Calculated properties

Crystal; Symmetry; System; Functional; Theoretical direct gap E_g,dir [eV]
GeSi3C4; P3m1; [0001] axis strained uniaxially by +0.75%; DFT-PBEsol; 3.198